Within Hartree-Fock, a neutral gallium vacancy in monoclinic CsGaSe$_{2}$ (C2/c, No. 15) (32-site supercell) (remark: doubtful) is found to have a theoretical widest gap near the Fermi level of 4.265 eV and a theoretical gap between filled and empty levels of 4.265 eV.

tetragonal Pd$_{7}$SnGe$_{2}$ (I4/mmm, No. 139) was studied in mBEEF (remark: doubtful: it includes the strain energy of another functional's geometry), where its energy of formation equals -0.61 eV per atom.

A neutral magnesium vacancy in rhombohedral SrMgPdZn (R3m, No. 160) (32-site supercell) was studied in BEEF-vdW, where its density of states within about 0.4 eV of the Fermi level equals 0.473 states/eV per atom.

Within r2SCAN meta-GGA, Pb4S2SeTe (C2/m) is found to have an energy of formation of -0.62 eV per atom.

Within DFT (PBEsol), a neutral palladium vacancy (site 1 of 4) in tetragonal Ca$_{2}$MnPd$_{7}$P$_{3}$ (I$\bar{4}$m2, No. 119) (supercell size: 26 atoms, reference: pure elements) is found to have a defect formation energy of 1.83 eV.

The (100) surface plane of orthorhombic BaZnO$_{2}$ (Pna2$_{1}$, No. 33) (15.8 Å slab) was studied in DFT-LDA, where its theoretical smallest direct gap equals 1.889 eV.

Neutral interstitial hydrogen in triclinic ScBiS$_{2}$ (P1, No. 1) (supercell size: 32 atoms, reference: pure elements) was studied in vdW-DF3-opt1 (remark: doubtful: it includes the strain energy of another functional's geometry), where its defect formation energy equals 0.08 eV.

Within PBEsol+DMFT, a (111) slab of Ir$_{3}$Rh (t ≈ 9 Å, outermost Rh atoms replaced with Zr) is found to have a largest lasting moment of a d shell in the paramagnet of 0.040 μB, a largest instantaneous moment of a d shell of 1.283 μB and a mass enhancement of the quasiparticles of 1.016.

rhombohedral ScIn$_{2}$AlN$_{4}$ (R3m, No. 160) was studied in HSE06 hybrid DFT, where its theoretical widest gap near the Fermi level equals 2.799 eV and its theoretical gap between filled and empty levels equals 2.799 eV.

The (110) surface plane of tetragonal Y$_{5}$CuTe$_{4}$ (I4/m, No. 87) (6.7 Å slab) was studied in DFT (PBEsol) (remark: doubtful: the average over energy may be far from the value at the Fermi level itself, and can even change the other way), where its density of states within about 0.2 eV of the Fermi level equals 0.783 states/eV per atom.

A neutral zirconium vacancy (site 3 of 3) in rhombohedral Hf$_{2}$Zr$_{5}$C$_{7}$ (R$\bar{3}$m, No. 166) (42-site supercell) was studied in r2SCAN meta-GGA, where its mean outward shift of the defect site's first shell of neighbours equals 0.137 Å and its largest shift of a host atom equals 0.143 Å.

Within WC, a neutral aluminum vacancy in a sheet of NaAlP$_{2}$Se$_{6}$ (40-site supercell) (remark: doubtful) is found to have a work function of 6.01 eV.

Within OFR2, trigonal TaNb$_{2}$N$_{3}$ (P$\bar{3}$m1, No. 164) is found to have a density of states within about 0.4 eV of the Fermi level of 0.198 states/eV per atom.

A neutral nickel vacancy (site 3 of 4) in monoclinic LaY$_{3}$Ni$_{8}$ (Cm, No. 8) (supercell size: 36 atoms, reference: pure elements) was studied in PET-OMat-S (machine-learned potential), where its defect formation energy equals 1.74 eV.

Within r2SCAN meta-GGA, a substitutional niobium dopant in tetragonal In (I4/mmm, No. 139) (site fraction 1/32) (remark: doubtful) is found to have a substitution energy of 1.05 eV.

Within r2SCAN+SOC, the (11$\bar{2}$0) surface plane of rhombohedral CaSb (R3m, No. 160) (7.2 Å slab) (remark: doubtful: it includes the strain energy of another functional's geometry) is found to have a surface energy of 0.77 J/m².

Within HSE06 hybrid DFT, the (100) surface plane of orthorhombic HfZrZn$_{4}$ (Immm, No. 71) (4.3 Å slab) is found to have a theoretical band gap of 0.00 eV.

The (010) surface of ZnTe (Pmmn) (6.6 Å film) was studied in HSE06 hybrid DFT, where its surface energy equals 0.16 J/m². Measurements on ZnTe (F-43m) find a surface energy of 0.56 J/m² ((110) face, fracture energy, fracture experiments).

monoclinic Ag$_{7}$AuAl$_{2}$Sb (Cm, No. 8) was studied in r2SCAN meta-GGA, where its volume equals 17.7 Å³ per atom.

A substitutional tellurium impurity at the chlorine site in a sheet of ScOCl (site fraction 1/8) was studied in r2SCAN meta-GGA, where its substitution energy equals 3.36 eV.

The (010) surface plane of orthorhombic TiMo (Pmmn, No. 59) (6.7 Å slab) was studied in r2SCAN meta-GGA, where its surface energy equals 2.50 J/m².

monoclinic HfTa$_{5}$Ir$_{10}$ (P2/m, No. 10) was studied in HSE06 hybrid DFT (remark: doubtful: it includes the strain energy of another functional's geometry), where its energy of mixing from Hf3Ir5 and Ta3Ir5 in the Pbam structure equals 16.69 meV/atom.

Within DFT (PBEsol), a substitutional tin impurity at the gallium site (site 2 of 3) in orthorhombic Ca$_{2}$Pd$_{3}$AuGa$_{4}$ (C222, No. 21) (site fraction 1/12) (remark: doubtful: the cells may differ in a second way, such as a distortion that only some of them made, so their differences needn't come from the stated change) is found to have a density of states within about 0.4 eV of the Fermi level of 0.503 states/eV per atom.

triclinic W$_{2}$V$_{2}$S$_{7}$Se (P1, No. 1) was studied in HISS, where its largest spin moment on one atom equals 1.238 μB.